Calculated properties

| crystal | space group | case | theory | remark | result |
|---|---|---|---|---|---|
| ScSbSe3 | P2_1/m, no. 11 | - | HSE06 | - | theoretical minimum direct energy gap 1.44 eV; bandgap calculated with spin–orbit coupling (SOC) 1.04 eV |
| In2SiTe6 | C2/c, no. 15 | (10-1) face, alternative termination | r²SCAN | perhaps lowered by a distortion | surface energy per unit area 0.12 J/m² |
| Ga5AgSe8 | P-42m, no. 111 | - | HSE06 | - | theoretical minimum direct energy gap 1.69 eV |
| Al2MgSiN4 | I-42m, no. 121 | - | a calculation of effective masses (r²SCAN on HSE06's structure, without spin-orbit coupling) | - | electron density-of-states effective mass 0.40 mₑ; DOS effective mass md* for holes 8.96 mₑ; avg. mh* 2.50 mₑ; minimum interband spacing to the next-higher band over near-edge electron states 0.94 eV; electron effective mass in the lightest direction 0.38 mₑ; effective electron mass mn* in the direction of largest mass 0.45 mₑ |